According to LAK on r2SCAN geometries, the 24 In atoms in a-InGaZnO4 cooled at a rate of 270 × 10¹² K/s (quenched, defect-free, sample ID 6) (remark: such values missed their lab check, which had only other elements; a learned potential made the glass) has a mean size of the quadrupole coupling C_Q of ¹¹⁵In (over all) of 224 MHz, a mean size of the quadrupole coupling C_Q of ¹¹⁵In (over the 10 bonded to 5 O) of 259 MHz and a mean size of the quadrupole coupling C_Q of ¹¹⁵In (over the 13 bonded to 6 O) of 198 MHz.
According to LAK on r2SCAN geometries, the 7 In atoms in amorphous In-Ga-Zn oxide (In:Ga:Zn = 1:3:6) (defect-free, quenched sample 4) (remark: such values missed their lab check, which had only other elements; a learned potential made the glass) has a mean size of the quadrupole coupling C_Q of ¹¹⁵In (over all) of 260 MHz, a mean size of the quadrupole coupling C_Q of ¹¹⁵In (over the 3 bonded to 5 O) of 250 MHz and a mean size of the quadrupole coupling C_Q of ¹¹⁵In (over the 4 bonded to 6 O) of 268 MHz.
According to LAK on r2SCAN geometries, the 12 In atoms in amorphous oxide with a metal composition of In:Ga:Zn = 1:3:2 (quenched, defect-free, sample ID 3) (remark: such values missed their lab check, which had only other elements; a learned potential made the glass) has a mean size of the quadrupole coupling C_Q of ¹¹⁵In (over all) of 175 MHz, a mean size of the quadrupole coupling C_Q of ¹¹⁵In (over the 6 bonded to 5 O) of 193 MHz and a mean size of the quadrupole coupling C_Q of ¹¹⁵In (over the 6 bonded to 6 O) of 156 MHz.
According to r2SCAN with semicore states, the 24 In atoms in amorphous In-Ga-O with In:Ga = 1:2 (quenched, defect-free, sample ID 1) (remark: such values missed their lab check, which had only other elements; a learned potential made the glass) has a mean size of the quadrupole coupling C_Q of ¹¹⁵In (over all) of 251 MHz, a mean size of the quadrupole coupling C_Q of ¹¹⁵In (over the 10 bonded to 5 O) of 267 MHz and a mean size of the quadrupole coupling C_Q of ¹¹⁵In (over the 11 bonded to 6 O) of 241 MHz.
At the LAK on r2SCAN geometries level, the 28 In atoms in amorphous In-Ga-Zn oxide (In:Ga:Zn = 2:2:1) (defect-free, quenched sample 3) (remark: such values missed their lab check, which had only other elements; a learned potential made the glass) shows a mean size of the quadrupole coupling C_Q of ¹¹⁵In (over all) of 199 MHz, a mean size of the quadrupole coupling C_Q of ¹¹⁵In (over the 6 bonded to 5 O) of 224 MHz and a mean size of the quadrupole coupling C_Q of ¹¹⁵In (over the 21 bonded to 6 O) of 185 MHz.
According to HSE06 on r2SCAN geometries, the 18 In atoms in amorphous oxide with a metal composition of In:Ga:Zn = 1:1:2 (quenched, defect-free, sample ID 5) (remark: such values missed their lab check, which had only other elements; a learned potential made the glass) has a mean size of the quadrupole coupling C_Q of ¹¹⁵In (over all) of 237 MHz, a mean size of the quadrupole coupling C_Q of ¹¹⁵In (over the 11 bonded to 5 O) of 250 MHz and a mean size of the quadrupole coupling C_Q of ¹¹⁵In (over the 6 bonded to 6 O) of 232 MHz.